Calculated properties

transition-state theory on r2SCAN+rVV10 run on amorphous SiO2 with 4.1 OH per nm², reaction O-H* + MoO2Cl2 → O-MoO2Cl* + HCl at a full inhibitor layer of trimethoxy(propyl)silane (bound by Si(nPr)(OMe)3 + H* → SiC5H13O2* + CH4O; 2.8 per nm²), 1.45 nm² cell, gas at 10 Pa (remark: not checked against measurements; one patch of a glass that a learned potential made; the slab has a lower form; with estimated vibrations) finished: Arrhenius activation energy referenced to the adsorbed state at 400 °C = 1.21 eV, log10 of the pre-exponential factor for the reaction from the adsorbed state in s⁻¹ at 400 °C = 11.4, log10 of the forward rate constant from the adsorbed state (s⁻¹) at 400 °C = 2.3, log k_b (base 10, backward reaction, s⁻¹) at 400 °C = 12.6, log10 of the reaction probability at 400 °C = -12.0